The reaction Ru(chd)(CO)3 → Ru(chd)(CO)2* + CO (Ru(chd)(CO)3 = tricarbonyl(1,3-cyclohexadiene)ruthenium) on OH-terminated amorphous SiO2 (4.1 OH nm⁻²) (A = 1.45 nm² per cell) was studied in r2SCAN+rVV10 (remark: one patch of a glass that a learned potential made; the slab has a lower form), where its Ru-O distance in the product between the atoms that were meant to bond equals 2.40 Å.